Calculated properties

w-AlN:Gd with Gd at 4.17% of cation sites, fully relaxed Al46Gd2N48 supercell, one special quasi-random structure | r2SCAN+rVV10 | longitudinal sound speed along c at open circuit 10.33 km/s
the gas-phase dissociative ionization e⁻ + Mo(CO)5(PH3) → Mo(CO)4(PH3)⁺ + CO + 2 e⁻ | B2GP-PLYP-D3(BJ)//ωB97X-D3(BJ) (remark: not checked against measurements) | thermochemical threshold energy at 0 K 9.64 eV